Calculations on intermetallic Au3Ag7Zn (space group No. 143) with DFT-LDA (remark: doubtful) yield an electronic density of states near the Fermi level (within about 0.4 eV) of 0.245 states/eV per atom.

With DFT-LDA, we obtain for Y8Ge5S (space group I-4) an electronic density of states near the Fermi level (within about 0.4 eV) of 0.680 states/eV per atom.

With HSE06 hybrid DFT, we obtain for Ti4ZnGe7 (space group I-4m2) an electronic density of states near the Fermi level (within about 0.4 eV) of 0.309 states/eV per atom.

Calculations on a neutral N interstitial in Ba4In2O (space group P21/m) (28-atom cell) with r²SCAN+D3(BJ) yield an electronic density of states near the Fermi level (within about 0.4 eV) of 0.642 states/eV per atom.